DFT results

- dehydrated a-SiO2 surface carrying free OH groups (1.4 per nm²) alongside strained, exposed Si atoms, O atom (bonded to C and Si, and to Si of the surface) of intact adsorbed SiMe3(OEt), at a coverage of 0.69/nm²: r²SCAN ΔSCF on r²SCAN+rVV10 geometries (remark: not checked against measurements; one small patch, and a learned potential made the glass; the surface is metastable, as it has a lower form) core-level O 1s binding-energy shift (relative to O bonded to C and Si in gaseous SiMe3(OEt)) 2.25 eV, initial-state part of the O 1s shift (relative to O bonded to C and Si in gaseous SiMe3(OEt)) 3.22 eV, final-state (screening) part of the O 1s shift (relative to O bonded to C and Si in gaseous SiMe3(OEt)) -0.97 eV
- Pca2₁ Hf0.5Zr0.5O2 with 3.12% Ti on the cation sites, fully relaxed Zr16Hf15TiO64 supercell, one special quasi-random structure: r²SCAN+rVV10 (remark: not checked against measurements) average high-frequency dielectric constant ε_∞ 4.97
- Mo(110) (clean surface), ordered monolayer of the thiol C12H10S (R-SH → RS* + ½ H2, R = biphenyl-4-yl), grafting density 3.58 molecules/nm², 1 per simulation cell: r²SCAN+rVV10 on rev-vdW-DF2 geometries (remark: not checked against measurements) energy change per molecule on reaction of the gas with the uncoated surface (negative if energy is released) -3.42 eV, bare-substrate work function 4.76 eV
- non-crystalline GeO2, reaction Ge-O + H2 → Ge-H + H-O of one molecule with one Ge-O bond, scission of a representative 1.75 Å bond, with 4 O around the attacked germanium and 2 Ge subtending 132° at the leaving oxygen: r²SCAN+rVV10 (remark: this method missed its lab check on reaction energies; a learned potential made the glass; reducing the cations instead may be far more favourable) ΔG of reaction at 25 °C, 1 bar per gas 0.97 eV, ΔG of reaction at 400 °C, 1 bar per gas 1.45 eV, ΔG of reaction at 900 °C, 1 bar per gas 2.10 eV
- freestanding Hf0.5Zr0.5O2 membrane with (011) faces and 8 cation layers, derived from the polar oIII polymorph (Pca2_1), c as the polar axis, Hf layers alternating with Zr layers, each surface carrying 1 adsorbed NH3 per 37 Å²: one-shot HSE06 on r²SCAN+rVV10 orbitals and geometries (remark: not checked against measurements; it may have no barrier to the lower form; sensitive to the arrangement of H; only metastable; the k-mesh can miss a band edge) E_ea relative to the bulk conduction-band edge (positively polarised face) 0.50 eV, EA (bulk band edge, negative polar face) 2.57 eV
- decomposition of adsorbed Ti(CH3C(CH2)CH3)Br3 to adsorbed TiBr3 and CH3C(CH2)CH3 on the aluminum-terminated (110) surface of γ-TiAl: r²SCAN+rVV10//rev-vdW-DF2 (remark: the same calculation in rev-vdW-DF2 missed its lab check; the energy of spin polarization is rev-vdW-DF2's; the barrier may be far too high, as the path may not begin at the reactant's lowest pose; no saddle, as the path falls straight to the products; the slab's lower magnetic state isn't used) proposed-path barrier height above the adsorbed initial state 0.30 eV
- Si(111) with one H on every top Si atom after H→Br exchange of 2.6 per nm², A = 1.15 nm² per surface cell: r²SCAN+rVV10 n_bb,broken per simulation cell 0.0
- gas-phase reaction Ru(cyclo[CHCHCHCHN])(EtCp) + SiH(NH2)3 → RuH(cyclo[CHCHCHCHN]) + Si(NH2)3(cyclo[C(CH2CH3)CHCHCHCH]), second reactant: a molecular model of a hydride on nitride; surface modeled: silicon nitride: ωB97X-D3(BJ) entropy change of the reaction at 298 K and 1 bar 25.5 J/(mol K), ZPE contribution to the enthalpy of reaction -9.3 kJ/mol
- Bi at the Cu/SiO2 coincidence phase boundary, (111) plane of Cu against the O-terminated (0001) plane of α-quartz SiO2, 1 solute per 0.66 nm², 4:1 surface unit cell match, twist angle 0°, SiO2 strain 2.8% and 2.8%: RPBE (remark: not checked against measurements; an idealized interface, with no sites tried inside the SiO2) E_seg,min (from a bulk Cu substitutional site, negative if bound) -0.93 eV
- Ga1 In1 O4 Zn1 in P2/m, sulfur replacing oxygen, ordered cation arrangement, at the O site with 2 Ga and 2 Zn nearest neighbours, mean distance 2.03 Å, net magnetization 1 μB in charge state +1 and 0 μB in charge state 0, metastable structure in charge state 0: DFT-r2SCAN (remark: one charge is never the lowest (negative U)) total mass-weighted distortion ΔQ (+1/0) 1.74 amu^½ Å, largest atomic displacement between the +1 and 0 charge states 0.08 Å
- Cu(211) slab in Fm-3m, Cu atom 2.08 Å beneath the top atom of a relaxed 1×1 slab, 15.3 Å thick, cleaved across a 0.73 Å interlayer gap: DFT-r2SCAN outward displacement from the ideal bulk position -0.03 Å, lateral atomic relaxation from the bulk-truncated position 0.03 Å, q_Bader 0.02 e, nearest-neighbor Cu-Cu distance 2.435 Å
- S-decorated O vacancy near the interface of amorphous SiO2 on amorphous InGaZnO4 (interface model 2), a-InGaZnO4 side of interface 1, d = 2.3 Å: DFT-HSE06 (remark: one site in one model; the defect moves or rebonds away from this site; an unsure charge correction; a lower structure may be missing; includes a wider rearrangement of the stack; not checked against measurements) passivation reaction energy (negative if exothermic) exchanging atoms with orthorhombic S8 (Fermi level at mid-gap of amorphous InGaZnO4) 1.97 eV, ΔE for passivation by H2S with H2 released, negative if exothermic, E_F at mid-gap of a-InGaZnO4 2.40 eV
- freestanding HfO2 membrane with (101) faces and 10 cation layers, derived from the polar oIII polymorph (Pca2_1), bulk P ∥ c, clean slab: one-shot HSE06 on r²SCAN+rVV10 orbitals and geometries (remark: not checked against measurements; it may have no barrier to the lower form; only metastable; the k-mesh can miss a band edge) E_ea relative to the bulk conduction-band edge (positively polarised face) -0.50 eV, EA (bulk band edge, negative polar face) 3.06 eV
- amorphous Ga-Zn oxide (Ga:Zn = 1:1), O atom (bonded to 1 Ga and 2 Zn; 2.64 Å from the defect) at an O vacancy (charge 0; the missing O was bonded to 2 Ga and 1 Zn; nearest metals Ga at 1.4 Å, Zn at 1.8 Å, Ga at 2.1 Å, Ga at 3.3 Å and Zn at 3.3 Å): DFT-r2SCAN (remark: such values missed their lab check; a learned potential made the glass) ¹⁷O quadrupole coupling constant (C_Q) 4.61 MHz, quadrupolar asymmetry parameter η_Q 0.66
- HF attack on cluster-modeled low-k organosilicate (Si(CH3)2(OH)-CH3) in water with Si-C bond rupture, 3 additional explicit H₂O, etchant at 1 mol L⁻¹, alternative pathway (direct, no adduct) rather than the lowest found: ωB97M-V/C-PCM//B3LYP-D4 (remark: this method missed its lab check) maximum Gibbs energy rise from the reactants or any minimum to a later transition state at 25 °C 181.8 kJ/mol
- an isolated pair of neutral Kr and Sn atoms, lowest electronic state found, spin-unrestricted: scalar-relativistic r²SCAN ⟨S^2⟩ at 0.7 Å separation 2.02, ⟨S^2⟩ at 0.8 Å separation 2.02, ⟨S^2⟩ at 0.9 Å separation 2.02, ⟨S^2⟩ at 1 Å separation 2.01, ⟨S^2⟩ at 1.1 Å separation 2.01, ⟨S^2⟩ at 1.2 Å separation 2.01